aqueous [CeF3(H2O)5]⁺, dodecahedral, singlet; B3LYP-D4/C-PCM with 12 explicit outer waters; mean bond length from Ce to F: 2.136 Å; mean bond length from Ce to water: 2.542 Å; number of hydrogen bonds donated to the outer waters: 10; number of hydrogen bonds accepted from the outer waters: 4
aqueous [CeF2(H2O)6]⁺, dodecahedral, doublet; B3LYP-D4/C-PCM with 12 explicit outer waters; mean bond length from Ce to F: 2.324 Å; mean bond length from Ce to water: 2.622 Å; number of hydrogen bonds donated to the outer waters: 10; number of hydrogen bonds accepted from the outer waters: 5
aqueous [CeF2(OH)(H2O)3], octahedral, doublet; B3LYP-D4/C-PCM with 12 explicit outer waters; mean bond length from Ce to F: 2.258 Å; mean bond length from Ce to hydroxide: 2.358 Å; mean bond length from Ce to water: 2.631 Å; number of hydrogen bonds donated to the outer waters: 6; number of hydrogen bonds accepted from the outer waters: 6